Q: What does PBE0-D3(BJ) give for gaseous InCl3(OMe2)?
A: The dipole moment of the molecule, μ is 5.16 D, the HOMO eigenvalue is -8.83 eV, the calculated HOMO/LUMO gap, ΔE_H-L is 6.96 eV, the E_ZPE is 224.4 kJ mol⁻¹, the absolute entropy at 298 K (standard state) is 454 J/(mol K) and the ω of the strongest IR band (harmonic) is 927 cm-1.

Task: estimate the rev-vdW-DF2 result for gaseous Zr2(NMe2)8 (from the crystal with space group C2/c, 2 formula units per primitive cell, hypothetical packing copied from the Hf analogue).
Answer: magnitude of the molecular dipole 0.25 D, lowest ω_harm 27 cm-1, average zirconium–nitrogen bond length 2.184 Å and mean bridged Zr-Zr distance 3.533 Å

Task: estimate the PBE0-D3(BJ) result for gaseous RhCp(CO)(SMe2).
Answer: dipole moment of the molecule, μ 2.86 D, HOMO eigenvalue -5.13 eV, calculated HOMO/LUMO gap, ΔE_H-L 4.48 eV, E_ZPE 447.4 kJ mol⁻¹, absolute entropy at 298 K (standard state) 468 J/(mol K) and ω of the strongest IR band (harmonic) 2038 cm-1

Task: estimate the ωB97M-V without VV10//ωB97X-D3(BJ) result for gaseous Hf(NEt2)3 (name: tris(diethylamido)hafnium).
Answer: permanent dipole moment (PDM) 0.77 D